compound	space group	case	measured	theory	remark	result
NbTaTi2O8	C2/m	-	-	LAK	doubtful: it includes the strain energy of another functional's geometry	formation energy -3.18 eV per atom
6R-lead diiodide	-	freestanding sheet, 1 ML	-	LDA	-	electron effective mass 0.25 electron masses
In2GaAl2As5	Cm	(010) surface, 8.3 Å film	-	PBEsol	-	electron affinity 4.06 eV
chromium gallium carbide MAX phase	-	neutral vacancy on the C sublattice (VC), 32-site supercell	-	PBEsol	-	density of states within about 0.4 eV of the Fermi level 0.809 states/eV per atom
ScInSi2O7	C2	-	-	SevenNet-l3i5 (machine-learned potential)	-	volume 12.1 Å³ per atom
magnesium metavanadate	C2/m	(110)-oriented surface, 9.6 Å thick film	-	PBE+U	-	electron affinity 4.44 eV
LaScTe	P4/nmm	(100)-oriented surface, 8.9 Å thick film	-	PBE	-	work function 3.08 eV
fluorite-type nickel disilicide	-	-	-	rSCAN	-	density of states within about 0.4 eV of the Fermi level 0.262 states/eV per atom
WMo3O12	Amm2	freestanding sheet, 1 ML	-	rev-vdW-DF2	doubtful: the gap is so narrow that the bands may be crossed or inverted	calculated smallest direct gap 0.948 eV
diamond cubic Si	Fd-3m	(001) surface, 5.4 Å film, hydrogen-capped	-	PBE	-	ionization energy 5.38 eV
vacancy-ordered double perovskite cesium hexachlorotungstate(IV)	-	substitutional O impurity at the Cl site (OCl), on 1 of 24 sublattice sites	-	PBE	doubtful	density of states within about 0.4 eV of the Fermi level 0.682 states/eV per atom
MnP-type palladium monosilicide	Pnma	(001)-oriented surface, 12.2 Å thick film	-	PBEsol	-	surface energy 1.80 J/m²
TiO2-II	Pbcn	(010) surface, 11.0 Å film	TiO2 (phase not stated): electron affinity 3.9 eV	PBEsol	-	electron affinity 4.52 eV
MgHgZn2S4	P3m1	(11-20)-oriented surface, 5.9 Å thick film	-	PBEsol	-	surface energy 0.44 J/m²
TiTaSi4	F222	(110)-oriented surface, 6.2 Å thick film	-	PBEsol	-	density of states within about 0.2 eV of the Fermi level 0.680 states/eV per atom
ReFe3	P63/mmc	(0001)-oriented surface, 6.1 Å thick film	-	PET-OMat-S (machine-learned potential)	-	surface energy 2.76 J/m²